DFT results

formula & system & method & remark & isotropic In-115 hyperfine coupling constant of the atom with the largest spin density, charge state +2 [MHz] \\
\hline
an As vacancy with added 2 H near the interface of Al2O3 on cation-terminated In0.5Ga0.5As(001) & 2.0 Å into the In0.5Ga0.5As from interface 1, the upper cation-terminated (001) face of In0.5Ga0.5As against Al2O3 & HSE06 & one site in one model; the passivant doesn't stay bonded at the defect; its depth differs with its charge; this method missed its lab check & 2541.4 \\